Simulation summary

compound & space group & system & method & remark & result \\
\hline
Ta$_{6}$W$_{5}$Ru & Immm, #71 & (001) surface plane, t$_{film}$ = 13.6 Å & r2SCAN & - & average DOS within approximately ±0.2 eV of the Fermi level 0.651 states/eV per atom \\
CuZrP$_{2}$ & P4/nmm, #129 & - & PET-OMAD-S (machine-learned potential) & - & elastic constant C$_{44}$ 68.35 GPa; Poisson's ratio (Hill) 0.276; longitudinal wave velocity of the polycrystalline aggregate 6.049 km s⁻¹; polycrystalline shear wave velocity 3.364 km s⁻¹; elastic Debye temperature θ$_{D}$ 456.6 K \\
Ba6Mg2In & Fmmm & (100) surface, 12.1 Å film & BLYP & - & average DOS within approximately ±0.2 eV of the Fermi level 0.994 states/eV per atom \\
SnZnSSe & P3m1, #156 & 2D form, thickness of 2 layers & TASK & doubtful & E$_{vac}$ − E$_{CBM}$ 3.26 eV \\
Mg2STe & R3m & (11-20) surface, 10.6 Å film & mTASK & - & theoretical bandgap energy 4.23 eV \\
Zn$_{2}$Ga$_{4}$SeS$_{7}$ & Pm, #6 & - & rev-vdW-DF2 & - & mean bond length at the Se site for 3-fold coordination 2.523 Å; mean bond length at the S site for 3-fold coordination 2.371 Å \\
NiNb$_{2}$S$_{6}$ & C2/m, #12 & - & LDA & - & mean atomic volume 17.6 Å³/atom \\
Cu$_{2}$InGaS$_{4}$ & I-42m, #121 & $\mathrm{Ag_{Cu}}$ defect, doped with 25% silver & GW (G0W0 from r2SCAN) & - & theoretical widest DOS gap near the Fermi level E$_{F}$ 0.885 eV; theoretical HOMO-LUMO energy gap ΔE$_{HL}$ 0.885 eV \\
CaSn$_{2}$S$_{5}$ & Pmmn, #59 & $\mathrm{V_{Ca}}$[0] defect, cell size N$_{atoms}$ = 32 & HSE06+D3(BJ) & - & theoretical widest DOS gap near the Fermi level E$_{F}$ 1.323 eV; theoretical HOMO-LUMO energy gap ΔE$_{HL}$ 1.323 eV; total spin magnetic moment of the cell 2 μB; largest single-site spin moment (m$_{max}$) 0.357 μB \\
Cd$_{2}$HgS$_{2}$Te & I-4m2, #119 & (100) surface plane, t$_{film}$ = 8.6 Å & vdW-DF3-opt1 & - & E$_{vac}$ − E$_{CBM}$ 4.70 eV \\
La$_{5}$In$_{3}$O & Fmmm, #69 & $\mathrm{Fe_{In}}$ defect (9-fold site), 1 of 12 replaced & r2SCAN & doubtful: the result may have an error that comes from the set-up or the analysis & average distance from the dopant site to its 9 nearest neighbors 3.149 Å \\
ScZrTi$_{2}$P$_{2}$ & I4mm, #107 & - & HSE06 & - & average DOS within approximately ±0.4 eV of the Fermi level 0.516 states/eV per atom \\
BaMn$_{3}$As$_{3}$ & P6$_{3}$/m, #176 & - & PBEsol & - & heat of formation -0.54 eV/atom \\
Sc$_{3}$ZnN & Imma, #74 & $\mathrm{Mo_{Sc}}$ defect (13-fold site), doped with 4.17% molybdenum & PBEsol & - & unit-cell parameter a 6.146 Å; unit cell dimension b 8.595 Å; unit-cell parameter c 6.126 Å; average distance from the dopant site to its 2 nearest neighbors 2.159 Å; change in average atomic volume -0.956 % \\
Ta$_{4}$Ti$_{3}$C$_{7}$ & R3m, #160 & - & r2SCAN & - & unit-cell parameter a 3.121 Å; unit-cell parameter c 53.38 Å \\
CsCoF$_{3}$ & P6$_{3}$/mmc, #194 & (11-20) surface plane, t$_{film}$ = 12.5 Å & SevenNet-0 (machine-learned potential) & - & surface energy σ 0.21 J/m^2 \\